First-principles data

crystal, symmetry, system, functional, remark, result
HfMnSr2Se5, No. 36, at a temperature of 600 K, r2SCAN+rVV10, -, κL 0.63 W/mK; isotopically pure κph 0.63 W/mK; polycrystalline lattice thermal conductivity (100 nm grain size) 0.58 W/mK; phonon thermal diffusivity Dph 0.40 mm²/s; ρc_v 1.59 MJ/(m³ K); heat-capacity-weighted relative anharmonic linewidth (% of phonon frequency) 6.0
InCoBa2O5, No. 4, at a temperature of 300 K, r2SCAN+U, -, lattice thermal conductivity along the a axis 4.3 W/mK; lattice thermal conductivity along the b axis 2.0 W/mK; lattice thermal conductivity along [001] 1.7 W/mK
RuLuCa2O6, No. 14, at a temperature of 600 K, r2SCAN, -, κL 2.2 W/mK; isotopically pure κph 2.2 W/mK; polycrystalline lattice thermal conductivity (100 nm grain size) 1.8 W/mK; phonon thermal diffusivity Dph 0.69 mm²/s; ρc_v 3.13 MJ/(m³ K); heat-capacity-weighted relative anharmonic linewidth (% of phonon frequency) 5.2
Al2Ca2Se5, No. 164, at a temperature of 300 K, r2SCAN+rVV10, -, lattice thermal conductivity along the a axis 11 W/mK; lattice thermal conductivity along the b axis 11 W/mK; lattice thermal conductivity along [001] 1.2 W/mK
SmNaS2, No. 166, at a temperature of 300 K, r2SCAN, -, κL 3.6 W/mK; isotopically pure κph 3.7 W/mK; polycrystalline lattice thermal conductivity (100 nm grain size) 2.6 W/mK; phonon thermal diffusivity Dph 2.2 mm²/s; ρc_v 1.64 MJ/(m³ K); heat-capacity-weighted relative anharmonic linewidth (% of phonon frequency) 2.4
IrScMnO6, No. 163, at a temperature of 600 K, r2SCAN+U, "metallic, and in good metals electrons carry most of the heat; the lattice part leaves out scattering by electrons, so may be too high", lattice thermal conductivity along the a axis 3.6 W/mK; lattice thermal conductivity along the b axis 3.6 W/mK; lattice thermal conductivity along [001] 3.1 W/mK
V3S4, P63/m, at 300 K, r2SCAN, -, κL 5.4 W/mK; isotopically pure κph 5.4 W/mK; polycrystalline lattice thermal conductivity (100 nm grain size) 3.7 W/mK; phonon thermal diffusivity Dph 2.7 mm²/s; ρc_v 1.98 MJ/(m³ K); heat-capacity-weighted relative anharmonic linewidth (% of phonon frequency) 1.2
perovskite MnSmO3, -, at a temperature of 300 K, r2SCAN+U, -, lattice thermal conductivity along the a axis 5.3 W/mK; lattice thermal conductivity along the b axis 7.7 W/mK; lattice thermal conductivity along [001] 6.3 W/mK
WNiO4, No. 12, at a temperature of 600 K, r2SCAN+U, -, κL 2.9 W/mK; isotopically pure κph 2.9 W/mK; polycrystalline lattice thermal conductivity (100 nm grain size) 2.2 W/mK; phonon thermal diffusivity Dph 0.96 mm²/s; ρc_v 3.04 MJ/(m³ K); heat-capacity-weighted relative anharmonic linewidth (% of phonon frequency) 4.0
TbB3O6, No. 60, at a temperature of 600 K, r2SCAN, -, lattice thermal conductivity along the a axis 2.1 W/mK; lattice thermal conductivity along the b axis 2.4 W/mK; lattice thermal conductivity along [001] 6.0 W/mK
Ni4GeSi3, No. 11, at a temperature of 600 K, r2SCAN, "metallic, and in good metals electrons carry most of the heat; by PBEsol, their part is 74 W/(m K) at 300 K; the lattice part leaves out scattering by electrons, so may be too high", κL 3.9 W/mK; isotopically pure κph 4.0 W/mK; polycrystalline lattice thermal conductivity (100 nm grain size) 3.1 W/mK; phonon thermal diffusivity Dph 1.2 mm²/s; ρc_v 3.28 MJ/(m³ K); heat-capacity-weighted relative anharmonic linewidth (% of phonon frequency) 2.6
pyroxene CoSrGe2O6, -, at a temperature of 300 K, r2SCAN+U, -, lattice thermal conductivity along the a axis 5.1 W/mK; lattice thermal conductivity along the b axis 4.2 W/mK; lattice thermal conductivity along [001] 5.3 W/mK